Computed values

Compound; Space group; System; Theory; Remark; Result
amorphous oxide of Ga and Zn in the atomic ratio 1:1; -; Ga atom (bonded to 4 O at 1.81 to 1.86 Å), defect-free, quenched sample 1; HSE06 on r2SCAN geometries; "such values missed their lab check; a learned potential made the glass"; ⁷¹Ga quadrupolar coupling constant C_Q -9.0 MHz
diamond cubic silicon; Fd-3m; H_i-Sn_Si pair, charge 0, spin 1/2, about C3v symmetry, nucleus: Si with 4 Si at 2.35 to 2.36 Å, 3.95 Å from the atom with the most spin, mean of 3 alike; r2SCAN on HSE06 geometries; "this charge is never the stable one; sensitive to the k-mesh; the isotropic part lacks core polarization"; "isotropic HFCC of ²⁹Si -12.0 MHz; anisotropic part b of the silicon-29 hyperfine interaction (where A∥ = a + 2b) -3.23 MHz"
aqueous [CoF3(H2O)3]; -; octahedral, singlet; ωB97M-V/SMD//B3LYP-D4 with no outer waters; -; "IAO net charge q(Co) 1.59 e; IAO charge per coordinated F (avg.) -0.72 e; IAO group charge averaged over the water ligands 0.19 e; partial charge on the most positive H atom from intrinsic atomic orbital analysis 0.445 e"
rutile TiO2 supercell (8 formula units) with 1 Lu and 1 Ta substituting for Ti atoms; -; lowest arrangement found, stress-free, space group Cm; r2SCAN+rVV10; not checked against measurements; "average bond length at the Ti sites 1.950 angstrom; minimum bond length around Ti 1.838 angstrom; effective number of neighbours coordinating titanium 5.6; greatest distance of any Ti atom from its ideal site 0.22 angstrom; average bond length at the Lu sites 2.140 angstrom; minimum bond length around Lu 2.116 angstrom"
B at an interstitial site of the Σ5 (310)[001] symmetrical tilt boundary in CsCl-structured RhAl; -; most stable site, one solute atom per 0.84 nm²; r²SCAN; -; "shortest B-Rh distance from the solute 2.20 angstrom; shortest B-Al distance from the solute 2.30 angstrom; B solute charge from Bader analysis -0.49 e; Hirshfeld-projected local moment on the B impurity atom 0.00 Bohr magnetons; Voronoi atomic volume of segregated B 9.7 Å3"
non-crystalline In–Ga–Zn oxide with [In]:[Ga]:[Zn] = 1:1:2; -; "O atom (bonded to 1 Ga and 2 Zn; 3.40 Å from the defect) at an O vacancy (charge +2; the missing O was bonded to 2 In and 2 Zn; nearest metals Zn at 2.0 Å, In at 2.4 Å, In at 2.4 Å, Zn at 3.0 Å and Ga at 3.4 Å)"; HSE06 on r2SCAN geometries; "such values missed their lab check; a learned potential made the glass; includes a lasting rearrangement of the glass"; nuclear quadrupole coupling constant C_Q of ¹⁷O -4.35 MHz
NiSi2; Fm-3m; -; rev-vdW-DF2; -; "minimum Ni-Si distance 2.354 angstrom; closest Si–Si separation 2.719 angstrom"
Ru(0001), with a quarter layer of O in hcp hollows (2×2); -; I atom (bonded to Si, and to Ru of the surface) of intact adsorbed SiH2I2, coverage 0.99 per nm²; RPBE ΔSCF on r2SCAN+rVV10 geometries; "its lab check passed, but had no case like this; at best metastable, as a reacted form is lower"; BE(I 3d5/2) relative to the Fermi edge with single-line experimental calibration 619.45 eV
the reaction MoO(NH)(OH)Cl2* → MoO(NH)Cl2* + OH* on Mo/N-terminated β-Mo2N(001); -; -; harmonic transition-state theory on rev-vdW-DF2; this method missed its lab check on barriers; "log10(k_f/s⁻¹) at 200 °C 6.6; log10(k_f/s⁻¹) at 300 °C 7.7; log10(k_f/s⁻¹) at 400 °C 8.5; log10(k_rev/s⁻¹) at 300 °C, per site at unit coverages 4.6"
sublimation of solid WSF4 to gaseous WSF4; -; chain structure, space group Pca21, 8 formula units per primitive cell; rev-vdW-DF2; this method missed its lab check on differences between like compounds; zero-point energy change on sublimation -2.1 kJ mol⁻¹
HOCl-mediated oxidation of the silicon model compound SiH(SiH3)2–H at the Si–H bond in aqueous solution; -; 3 further explicit waters, etchant at 1 mol/L, one-step oxidation; ωB97M-V/SMD//B3LYP-D4; this method missed its lab check; "G(reactant complex) − G(separated reactants) at 25 °C 29.4 kJ mol⁻¹; Gibbs energy of the transition state relative to the separated reactants (Si-O forms, H-O forms, Si-H breaks, O-Cl breaks and 2 H transfers, 25 °C) 149.8 kJ/mol; Gibbs free energy of the product complex relative to the separated reactants at 25 °C -316.9 kJ mol⁻¹"
InGaZnO4 in the amorphous state; -; "O atom (bonded to 4 In; to 3 In without the defect; 3.19 Å from the defect) at interstitial H (charge -1; as a hydroxyl; nearest metals Ga at 2.4 Å, In at 2.5 Å, In at 2.7 Å, In at 2.9 Å and In at 3.1 Å)"; r²SCAN; "such values missed their lab check; a learned potential made the glass; metals trap two of the electrons, and in HSE06 such forms are almost never as stable as charge +1; includes a lasting rearrangement of the glass"; "nuclear quadrupole coupling constant C_Q of ¹⁷O 3.81 MHz; asymmetry parameter of the nuclear quadrupole interaction 0.18"
the reaction Ru(CH3C(CH)C(CH2)CH3)(CO)3* → Ru(CO)3* + CH3C(CH)C(CH2)CH3* on Ru/Si-terminated CsCl-type RuSi(110); -; -; r2SCAN+rVV10//rev-vdW-DF2; this method puts whole depositions too far uphill; reaction energy with each species adsorbed separately -0.37 eV
gas-phase reaction RuCp(allyl)(CO) + NH3 → RuCp(NH2)(CO) + propene; -; -; ωB97M(2)//PBE0-D3(BJ); not checked against measurements; 298 K reaction enthalpy 105.0 kJ mol⁻¹
clean W(110); -; "MoCl5 adsorbed on a full inhibitor layer of butylphosphonic acid (bound by BuPO3H2 → PC4H10O3* + ½ H2; 5.4 per nm²), 1.48 nm² cell, gas at 10 Pa"; transition-state theory on r2SCAN+rVV10; "not checked against measurements; each molecule is taken to wait as the bound ion; the adsorbed precursor is ionized, so this holds only at about one per cell; with estimated vibrations"; log10(θ) at adsorption-desorption equilibrium for the intact molecule, 400 °C, reactions ignored 0.0
the aqueous equilibrium [Cr(NH3)(H2O)5]³⁺ ⇌ [Cr(NH3)(OH)(H2O)4]²⁺ + H⁺; -; -; r2SCAN-D4/SMD//B3LYP-D4 with no outer waters and a literature proton hydration energy; "the same calculation in ωB97M-V/SMD missed its lab check; the method's mean absolute error on like measurements is 4.0 log units"; acid dissociation exponent at 25 °C -3.6
the gas-phase silylation SiH3N(CH3)2 + SiHCl3 → SiH3SiCl3 + HN(CH3)2; -; -; r2SCAN-D4//ωB97X-D3(BJ); "not checked against measurements; DFT didn't confirm the whole path"; H(TS) − ΣH(isolated starting reactants) at 298 K for step 1 of 2 on the singlet path 121.4 kJ mol⁻¹
N impurity replacing O at the 180° DW on (100) in the polar o-phase (Pca2_1) of Hf0.5Zr0.5O2; -; with the tetragonal pattern reversed and the polar layers in register, cations ordered in planes that alternate along c, charge -1, defect at (0.25, 0.25, 0.25) of the non-polar parent's cell, 4-fold O site, one defect per 51 Å² of wall, wall moving with oxygen crossing the cation plane; LDA on r2SCAN+rVV10 geometries; "not checked against measurements; a lower state, in which the wall leaves or distant rows reverse, isn't counted; uncorrected for its images' field, which can attract the wall"; "activation energy of the single wall step that crosses the defect, taken in the easier direction 0.048 eV; E_b (wall step through the defect, harder direction) 0.194 eV"
SO2 adsorbed on bare Rh(111); -; coverage 1.01 per nm², intact; r2SCAN+rVV10; -; "E_def,surf 0.15 eV; molecular deformation energy on adsorption 0.27 eV; interaction energy between the deformed adsorbate and the deformed surface -2.73 eV; adsorption energy contribution from nonlocal vdW correlation -0.31 eV; ΔZPE_ads 0.05 eV; ω_max of the adsorbate (harmonic) 1231 cm⁻¹"
Si3H8(ads) on the mixed Mo–Si termination of tetragonal MoSi2(110); -; -; detailed balance with unit sticking on r2SCAN+rVV10//rev-vdW-DF2; "the same calculation in rev-vdW-DF2 missed its lab check on binding energies; an adsorbate has partly split"; "log10(k_des/s⁻¹) at 200 °C -17.3; log10(k_des/s⁻¹) at 300 °C -11.0; log10(k_des/s⁻¹) at 400 °C -6.5"
gaseous SeCl(SMe)⁺; -; doublet, cation of: chloro(methanethiolato)selenium; ωB97X-D3(BJ); -; "ZPE correction 1.113 eV; min. harmonic vib. freq. 64 cm⁻¹; largest harmonic wavenumber 3198 cm⁻¹"
an O vacancy near the interface of HfSiO4 on Si(001); -; 0.4 Å into the amorphous HfSiO4 from interface 1, the upper (001) face of Si against HfSiO4, at a site bonded to 1 Hf + 1 Si, Fermi level at the VBM of Si, against O2 molecules; r²SCAN; "one site in one model; not checked against measurements"; E^f (q = 0) 4.98 eV
gas-phase dissociative electron attachment e⁻ + AlH2(OiPr) → AlH(OiPr)⁻ + H; -; -; B2GP-PLYP-D3(BJ)//ωB97X-D3(BJ); not checked against measurements; thermochemical threshold at 0 K 2.45 eV
anatase TiO2 with 1 La for Ti and 1 F for O in 8 formula units; -; lowest arrangement found, stress-free, space group Cm, the ideal anatase cell's axes a ≤ b; LDA; "the same calculation in r2SCAN+rVV10 missed its lab check; functionals give different space groups; the cell is polar, so this may be a frozen ferroelectric's response"; "soft-mode wavenumber along a 269 cm⁻¹; ω_soft (E ∥ b) 42 cm⁻¹; soft-mode frequency ω_s in the c direction 340 cm⁻¹; a-axis soft-mode contribution normalized to the a-axis ionic dielectric constant 0.35; soft-mode fraction of the ionic dielectric constant along b 0.16; fraction of the c-axis ionic permittivity due to the soft mode 0.13"
rock-salt GaN doped with 8.33 at.% Gd (cation basis); -; stress-free, one quasi-random Ga44Gd4N48 cell; HSE06 on r2SCAN+rVV10 geometries; "not checked against measurements; 4f levels left out"; "VBM relative to wurtzite, aligned at the anions 0.39 eV; ΔE_c relative to wurtzite (anion-aligned) -0.99 eV"
Ge(100)-(2×1), with one OH and one H on each dimer, and every OH on the same side of the row; -; "Si atom (in SiH3; bonded to 3 H, and to O of the surface) of the adsorbed product of the step O-H* + SiH3(NiPr2) → O-SiH3* + HNiPr2, coverage 0.78 per nm²"; PBEsol ΔSCF on r2SCAN+rVV10 geometries; "its lab check passed, but had no case like this; the product may have lower forms"; Si 2p3/2 BE (vs. E_vac of the adsorbate-free surface, one-point calibration to experiment) 105.54 eV
gaseous GeCl3(NHMe); -; name: trichloro(methylamino)germane; ωB97M-V without VV10//ωB97X-D3(BJ); not checked against measurements; orientationally averaged static electronic polarizability 13.6 Å3
the reaction NHN* → N2* + H* on Ir(211); -; -; rev-vdW-DF2; not checked against measurements; reaction energy with each species adsorbed separately -0.95 eV
an extra Sc atom in amorphous Si3N4; -; charge 0, mean over cells' lowest sites; PBEsol on r2SCAN geometries; "not checked against measurements; a learned potential made the glass; the guest binds to a flaw of the glass in some cells; charge or spin leaves the guest in some cells; the glass settled further in some cells"; "E_sol vs. bulk Sc -1.20 eV; solution energy referenced to the isolated Sc atom -5.73 eV"
gas-phase reaction ScCl → Sc + Cl; -; -; a collision-limit estimate on r2SCAN-D4//PBE0-D3(BJ); "not checked against measurements; a ground state's spin is unsure"; "common logarithm of an upper bound on the high-pressure-limit rate constant in s⁻¹ at 200 °C -37.6; common logarithm of an upper bound on the high-pressure-limit rate constant in s⁻¹ at 300 °C -28.4; common logarithm of an upper bound on the high-pressure-limit rate constant in s⁻¹ at 400 °C -21.9"
alpha-quartz silica; -; H_i-Vac_Si pair, charge -1, C1 symmetry, local vibrational mode: the 2nd highest of 3, in a phonon gap; RPBE at r2SCAN's lattice; "its lab check passed, but had no case like this; may depend on the cell's size and k-points"; wave number within the harmonic approximation 989 cm⁻¹
Y_Al in the Mo(110)/a-Al2O3/Mo(110) stack with 6.2 excess O per nm²; -; 2.4 Å from the electrode's outer plane at interface 1, at a site bonded to 5 O, 8.9×10¹³ per cm²; HSE06; "one site in one model; only its sign was checked against measurements"; ΔSBH for electrons (positive = increase in effective work function) 0.04 eV